Simulation summary

Within r2SCAN+rVV10, tetragonal InAsO4 (I41/amd) is found to have a mean electron mass of 0.25 m_e.